* Mn2GeSe4 [I-42m]: HLE16 (remark: doubtful) hole conductivity effective mass (directional harmonic mean) 3.493 mₑ
* AlInGa2PSb3 [P1], ordered, space group P1, 83% unlike pairs: WC (remark: doubtful: it includes the strain energy of another functional's geometry) E_form -0.13 eV per atom
* Ba2IrAl [R3m]: HSE volume 37.3 A^3/atom
* La3Cr2N6 [I4/mmm], collinear AFM, moments changing sign from one (100) plane to the next: r²SCAN ρ 6.743 g cm⁻³, average distance from each atom to its closest neighbor 2.075 Å
* TaFe6Ga [P4/mmm], +3% uniaxial strain parallel to [001]: GGA-PBEsol magnetization M 1.42 μ_B/atom
* Mg4Sc6HfZr [I4/mmm], biaxially strained by -1% in the (001) plane: r²SCAN volume 23.4 A^3/atom
* Cs6TeSO8F2 [F-43m], +3% biaxial strain in (111), no Poisson relaxation: SG4 calculated electronic band gap 2.24 eV
* Ti5Mg2 [C2/m], +2.25% uniaxial strain along [010]: EAM (force field) volume 19.2 A^3/atom